DFT results

Q: What does r²SCAN give for an In atom (bonded to 6 O at 2.11 to 2.39 Å) in indium gallium oxide (amorphous, 1 In per 1 Ga) (quenched structure 4, no defects) (remark: such values missed their lab check, which had only other elements; a learned potential made the glass)?
A: The ¹¹⁵In NQCC (C_Q) is 56 MHz and the asymmetry parameter of the nuclear quadrupole interaction is 0.85.

Task: estimate the HSE06 on r2SCAN geometries result for an In atom (neighbours O at 2.05, 2.13, 2.26, 2.28 and 2.40 Å; H at 1.83 Å; nearest metal Ga at 3.05 Å; 1.83 Å from the defect) at an O vacancy holding one H (charge +1; as H on metal; the missing O was bonded to 3 In and 1 Zn; nearest metals In at 1.9 Å, In at 2.2 Å, In at 2.3 Å, Ga at 3.5 Å and Zn at 3.5 Å) in amorphous mixed oxide of indium, gallium and zinc in the atomic proportions 2:1:1 (remark: such values missed their lab check, which had only other elements; a learned potential made the glass; includes a lasting rearrangement of the glass).
Answer: ¹¹⁵In NQCC (C_Q) -299 MHz and asymmetry parameter of the nuclear quadrupole interaction 0.84